## K2VBr6, (111) film, about 12 Å thick (on the ordered crystal's own axes), with Cs for the outermost K
r2SCAN meta-GGA results
work function: 5.6 eV